Computed values

According to r²SCAN, Pr3Ru3I in P-62m has an E_form of -0.46 eV/atom.

According to r²SCAN, Be2Os(CN)6 in P-31m has an E_form of 0.09 eV/atom.

According to r²SCAN, LiNiMnO4 in Imma has an E_form of -1.66 eV/atom.

According to r²SCAN+rVV10, ThHf2Te6 in P-31m has an E_form of -1.07 eV/atom.

At the r²SCAN level, FeCoGaGe in F-43m shows an E_form of 0.05 eV/atom.

According to r²SCAN, Cs4BS2I3 in P4/mmm (spin polarisation off) has an E_form of -1.45 eV/atom.

At the r²SCAN+U level, Ba3Mn2RuO9 in R3m shows an E_form of -2.39 eV/atom.

According to r²SCAN+U, K2WCl4 in P4/mmm has an E_form of -1.55 eV/atom.